DFT results

Formula & Case & Method & Remark & Detachment energy of one atom to an isolated adatom [eV] \\
\hline
4-atom indium cluster on the bare (110) surface of rutile TiO2 & putative global minimum, unreacted with the surface & DFT-PBEsol & the same calculation in r2SCAN+rVV10 missed its lab check; a larger cell may hold a lower, longer shape; the program warned about an electronic state; depends on the slab's thickness & -0.62 \\
Co_4 cluster on the clean IrO2(110) surface & putative global minimum, unreacted with the surface & r2SCAN+rVV10 & this method missed its lab check; may include a change of the surface itself; rests on an intact structure that is metastable against reacting with the surface; the thin slab distorts & 0.72 \\
Ta_3/β-Si3N4(10-10), NH2 density 4.5 nm⁻², NH density 4.5 nm⁻² & putative global minimum, unreacted with the surface & r2SCAN+rVV10 & this method missed its lab check; may include a change of the surface itself; rests on an intact structure that is metastable against reacting with the surface; the flat form isn't level & 4.58 \\